DFT results

Q: What does HSE06 hybrid DFT give for α-niobium dioxide (pressure: 3 GPa)?
A: The volumetric strain is -1.145 %.

Task: estimate the DFT (PBEsol) result for TiRuNiSi3 (R3m).
Answer: E_form -0.52 eV per atom

Q: What does SevenNet-l3i5 (machine-learned potential) give for Ag1 I1 O2 Sr2 (R-3m)?
A: The bulk modulus K is 47 GPa.

Task: estimate the r2SCAN meta-GGA result for Hg2 Pb1 Se6 Zn3 (Pmm2).
Answer: E_form -0.54 eV per atom

Q: What does HSE06 hybrid DFT give for C2 Hf7 N2 Si1 (Pmm2)?
A: The density of states within about 0.4 eV of the Fermi energy is 0.337 states/eV per atom.

Task: estimate the SevenNet-0 (machine-learned potential) result for Mo4NiGaC2 (P-6m2).
Answer: wavenumber of the lowest-lying optical phonon at the Brillouin zone centre (negative if imaginary) 49.65 cm⁻¹

Q: What does vdW-DF2 give for O1 Sb2 Sr4 (I4mm)?
A: The Voigt–Reuss–Hill shear modulus is 24.51 GPa, the Hill-averaged Young's modulus is 60.04 GPa, the elastic tensor component C11 is 81.04 GPa, the elastic tensor component C12 is 19.02 GPa and the elastic tensor component C13 is 22.61 GPa.

Q: What does DFT-LDA give for Hg1 Mn3 S2 Se2 (R3m)?
A: The net magnetic moment μ is 1.86 μB/atom.